{"compound": "LaRhSi", "space_group": "P2_13", "system": "(210) slab", "method": "RPBE", "remark": "on (210), nearest to Si", "DFT-RPBE N2 dissociation barrier relative to the adsorbed molecule [eV]": 0.62}
{"compound": "Ga2PdTb", "space_group": "Cmcm", "system": "(010) slab", "method": "RPBE", "remark": "on (010), nearest to Ga", "DFT-RPBE N2 dissociation barrier relative to the adsorbed molecule [eV]": 1.73, "Ea(N2(g) dissociative adsorption, RPBE) [eV]": 1.46, "RPBE dissociative adsorption energy of N2 (adjacent fragments) [eV]": 0.20, "RPBE energy of the N2 dissociation transition state relative to the gas-phase molecule and clean surface [eV]": 1.46}
{"compound": "CHoRh3", "space_group": "Pm-3m", "system": "(100) slab", "method": "RPBE", "DFT-RPBE N2 dissociation barrier relative to the adsorbed molecule [eV]": 2.57, "Ea(N2(g) dissociative adsorption, RPBE) [eV]": 1.70, "RPBE dissociative adsorption energy of N2 (adjacent fragments) [eV]": 0.79, "RPBE energy of the N2 dissociation transition state relative to the gas-phase molecule and clean surface [eV]": 1.70, "non-dissociative N2 adsorption energy with the RPBE functional [eV]": -0.87}
{"compound": "CoNiSc", "space_group": "Imma", "system": "(101) slab", "method": "RPBE", "remark": "on (101), nearest to Co", "DFT-RPBE N2 dissociation barrier relative to the adsorbed molecule [eV]": 1.06, "RPBE energy of the N2 dissociation transition state relative to the gas-phase molecule and clean surface [eV]": 0.17, "RPBE dissociative adsorption energy of N2 (adjacent fragments) [eV]": -1.23}
{"compound": "GdZrSb", "space_group": "I4/mmm", "system": "(001) surface", "method": "RPBE", "DFT-RPBE N2 dissociation barrier relative to the adsorbed molecule [eV]": 2.70, "Ea(N2(g) dissociative adsorption, RPBE) [eV]": 2.32, "RPBE dissociative adsorption energy of N2 (adjacent fragments) [eV]": 1.04, "RPBE energy of the N2 dissociation transition state relative to the gas-phase molecule and clean surface [eV]": 2.32, "non-dissociative N2 adsorption energy with the RPBE functional [eV]": -0.38}
{"compound": "GdPPd3", "space_group": "P4/nmm", "system": "(001) slab", "method": "RPBE", "DFT-RPBE N2 dissociation barrier relative to the adsorbed molecule [eV]": 2.80, "Ea(N2(g) dissociative adsorption, RPBE) [eV]": 2.56, "RPBE dissociative adsorption energy of N2 (adjacent fragments) [eV]": 2.29, "RPBE energy of the N2 dissociation transition state relative to the gas-phase molecule and clean surface [eV]": 2.56, "non-dissociative N2 adsorption energy with the RPBE functional [eV]": -0.25}
{"compound": "AlLa2Rh2", "space_group": "C2/c", "system": "(100) slab", "method": "RPBE", "DFT-RPBE N2 dissociation barrier relative to the adsorbed molecule [eV]": 0.29, "non-dissociative N2 adsorption energy with the RPBE functional [eV]": -0.60, "RPBE dissociative adsorption energy of N2 (adjacent fragments) [eV]": -1.66}
{"compound": "GdLiP2Pt2", "space_group": "P-3m1", "system": "(11-21) slab", "method": "RPBE", "DFT-RPBE N2 dissociation barrier relative to the adsorbed molecule [eV]": 2.25, "Ea(N2(g) dissociative adsorption, RPBE) [eV]": 2.06, "RPBE dissociative adsorption energy of N2 (adjacent fragments) [eV]": -0.15, "RPBE energy of the N2 dissociation transition state relative to the gas-phase molecule and clean surface [eV]": 2.06, "non-dissociative N2 adsorption energy with the RPBE functional [eV]": -0.19}